Simulation summary

Within DFT (PBEsol), K<sub>2</sub>Li<sub>4</sub>AsSb in Pmm2, No. 25 (remark: doubtful) is found to have a mean electronic dielectric constant ε<sub>∞</sub> of 6.589 and a mean long-wavelength refractive index of 2.567.

Within MACE-MPA-0 (machine-learned potential), NbTaW in Imma is found to have a bulk modulus B of 220 GPa.

Within DFT (PBEsol), NbRuNiAl in I-4m2, No. 119 (at 4 gigapascals) (remark: without LO-TO splitting) is found to have a highest optical phonon frequency at Γ of 351 1/cm.

Within hybrid DFT (HSE06), K<sub>4</sub>Sr<sub>4</sub>AsPBi<sub>2</sub> in I4mm, No. 107 is found to have a calculated smallest valence-to-conduction band gap at the same k-point of 1.284 eV.

AgHI<sub>2</sub> in I4/mcm, No. 140 was studied in r2SCAN+D4, where its V/N equals 25.7 Å³ per atom.

Within DFT (r2SCAN), NbRu<sub>3</sub> in P6<sub>3</sub>/mmc, No. 194 is found to have a V/N of 14.5 Å³ per atom.

tetragonal BCuMgRh2 in P4/mmm, #123 was studied in SCAN, where its V/N equals 12.9 Å³ per atom.

VNO<sub>2</sub>F<sub>6</sub> in Cmmm, No. 65 was studied in vdW-DF2, where its calculated electronic band gap equals 2.72 eV.